Calculated properties

At the DFT (PBEsol) level, molybdenum trichloride (Pm-3m) (at 1.5 GPa) shows a RI at 589 nm of 0.294 and a RI at 193 nm of 1.292. At the MS1 level, In3Au2P5 (P4/mmm) (remark: doubtful) shows a RI at 589 nm of 2.568 and a k (193 nm) of 2.171. According to DFT (r2SCAN), TaMoN (P4/nmm) has a RI at 589 nm of 3.622 and a RI at 193 nm of 1.584. According to DFT (PBEsol), magnesium indium selenide (I422) (at 4 GPa) (remark: doubtful: two programs disagree under PBEsol) has a RI at 589 nm of 4.271.